ordered Mg0.25Zn0.75Cl2 (P1), Br_Cl (site 4 of 8), 1 out of 16
functional: r²SCAN
lattice constant a: 6.175 Å
lattice constant b: 6.522 Å
mean distance from the doped site to its 2 nearest neighbours: 2.408 Å

Mo3 S6 Te2 V1 (P3m1), P_S (site 6 of 6), 1 out of 18
functional: PBE+D3(BJ)
lattice constant a: 3.236 Å
lattice constant c: 24.60 Å
mean distance from the doped site to its 3 nearest neighbours: 2.431 Å
change in volume per atom: -0.439 %

Ge1 Si2 (Cm)
functional: PBEsol
lattice constant a: 20.26 Å
lattice constant b: 3.906 Å
lattice constant c: 6.750 Å

ordered Mg0.6Zn0.4O (R-3m), F_O (site 1 of 3), 1 out of 20
functional: PBE
lattice constant a: 3.052 Å
lattice constant c: 37.37 Å
mean distance from the doped site to its 6 nearest neighbours: 2.272 Å
change in volume per atom: 2.190 %

indium gallium arsenide (InGa2As3) (P3m1), Si_Ga (site 2 of 2), 1 out of 8
functional: PBE
lattice constant a: 4.186 Å
lattice constant c: 10.21 Å
mean distance from the doped site to its 4 nearest neighbours: 2.463 Å
change in volume per atom: 0.332 %

L12 HfRh3
functional: r²SCAN
lattice constant a: 3.915 Å
experiment: a = 3.916 Å (Cu3Au type)

HgZnS2 (P63mc), Br substituting for S (next to 1 Hg and 3 Zn), 1 in 16
functional: r²SCAN
lattice constant a: 4.010 Å
lattice constant c: 13.41 Å
mean distance from the doped site to its 4 nearest neighbours: 2.831 Å
change in volume per atom: 3.306 %

Ga3 In1 Se2 Te2 (P3m1), Sn_In, with 11.1% tin
functional: r2SCAN+D3(BJ)
lattice constant a: 3.992 Å
lattice constant c: 16.63 Å
mean distance from the doped site to its 4 nearest neighbours: 2.674 Å
change in volume per atom: 0.104 %

CuPt-ordered Ga0.5Al0.5As, Sn_As (next to 1 Al and 3 Ga), 1 out of 14
functional: PBEsol
lattice constant a: 4.035 Å
lattice constant c: 19.93 Å
mean distance from the doped site to its 4 nearest neighbours: 2.587 Å
change in volume per atom: 1.807 %

ordered Sn0.5Si0.125Ge0.375 (P3m1), Ga_Sn (site 4 of 4), 1 out of 16
functional: r²SCAN
lattice constant a: 4.277 Å
lattice constant c: 14.07 Å
mean distance from the doped site to its 4 nearest neighbours: 2.487 Å
change in volume per atom: -1.671 %

SnSi3 (P3m1)
functional: r²SCAN
lattice constant a: 4.028 Å
lattice constant c: 6.691 Å
density: 3.586 g/cm³
mean distance to the nearest neighbour: 2.423 Å
shortest distance between two atoms other than H: 2.364 Å

cobalt tungsten phosphide (CoWP) (Pnma)
functional: PBE
lattice constant a: 5.789 Å
lattice constant b: 3.754 Å
lattice constant c: 6.744 Å
density: 12.41 g/cm³
mean distance to the nearest neighbour: 2.252 Å
shortest distance between two atoms: 2.186 Å

ordered Zr0.25Hf0.75Se2 (P-4m2), Cl_Se (site 1 of 4), with 6.25% chlorine
functional: r²SCAN
lattice constant a: 5.269 Å
lattice constant c: 11.31 Å
mean distance from the doped site to its 3 nearest neighbours: 2.738 Å
change in volume per atom: -1.440 %

C2 Ge2 Si3 Sn1 (P3m1)
functional: PBEsol
lattice constant a: 3.594 Å
lattice constant c: 12.05 Å

manganese bismuth telluride (MnBi2Te4), 2D form
functional: r²SCAN
lattice constant a: 4.331 Å
height between the outermost atoms: 10.88 Å

hafnium zirconium nitride (Hf5ZrN6) (P2/m)
functional: PBEsol
lattice constant a: 5.513 Å
lattice constant b: 3.181 Å
lattice constant c: 7.801 Å

InAl3C3 (P-6m2), Pb substituting for In, 1 in 4
functional: LDA
lattice constant a: 3.375 Å
lattice constant c: 9.404 Å
mean distance from the doped site to its 2 nearest neighbours: 2.138 Å
change in volume per atom: 0.420 %

C1 Hf5 N5 Ta1 (P3m1)
functional: r²SCAN
lattice constant a: 3.208 Å
lattice constant c: 15.59 Å

potassium tantalum niobium oxide (K2TaNbO6) (Pm), Hf_Nb, 1 out of 4
functional: PBEsol
lattice constant a: 4.002 Å
lattice constant b: 8.010 Å
lattice constant c: 4.016 Å
mean distance from the doped site to its 6 nearest neighbours: 2.067 Å
change in volume per atom: 1.174 %

2H-silver cobaltite (P6_3/mmc)
functional: PBEsol
lattice constant a: 2.843 Å
lattice constant c: 12.24 Å

Ru-Ir compound Ru3Ir (P-3m1)
functional: r²SCAN
lattice constant a: 2.715 Å
lattice constant c: 17.22 Å

hafnium nickel silicide (HfNiSi) (I-4m2), -0.75% biaxial strain in the (001) plane, indexed on the ordered cell
functional: PBE
lattice constant a: 4.059 Å
lattice constant c: 5.852 Å

niobium tungsten molybdenum selenide (NbW2MoSe8) (P-6m2), As_Se (site 3 of 4), 1 out of 24
functional: PBE+D3(BJ)
lattice constant a: 3.316 Å
lattice constant c: 25.23 Å
mean distance from the doped site to its 3 nearest neighbours: 2.548 Å
change in volume per atom: -0.437 %

Ti-W compound TiW (Cmmm)
functional: PBE
lattice constant a: 3.171 Å
lattice constant b: 4.555 Å
lattice constant c: 4.473 Å
density: 11.91 g/cm³
mean distance to the nearest neighbour: 2.742 Å
shortest distance between two atoms: 2.742 Å